Formula	System	Method	Remark	Absolute IR intensity A per cell (E-field perpendicular to the surface) [km/mol]
pristine β-Si3N4(0001)	band of the C-H stretch of CH2 bonded to C and N (the highest in wavenumber of 3 such; 2 modes per cell) at the reacting site after the step Hf(NEtMe)4 → Hf(NEtMe)3* + NEtMe*, A_cell = 1.5 nm²	rev-vdW-DF2	not checked against measurements; the product may have lower forms	0.6
α-cristobalite SiO2(101) with 4.9 single silanols per nm²	band of the O-H stretch of weakly hydrogen-bonded OH bonded to Hf and Si (one mode per cell) at the reacting site after the step O-HfCl3* + N2H4 → O-HfCl2(NHNH2)* + HCl (earlier: HfCl4 binds at O-H and loses Cl as HCl), 1.6 nm² cell	r2SCAN+rVV10	not checked against measurements; the product may have lower forms	4.8
otherwise H-terminated Si(001)-2×1	band of the Si-Cl stretch of Cl bonded to Si (2 modes per cell) at the reacting site after the step SiH2Cl2(g) → SiH2Cl* + Cl* (at the two atoms of one dimer (bare Si and bare Sn)), A_cell = 2.4 nm²	r2SCAN+rVV10	not checked against measurements; this method's intensities are noisy on Si and Ge, and weak ones by twofold or more; the product may have lower forms	37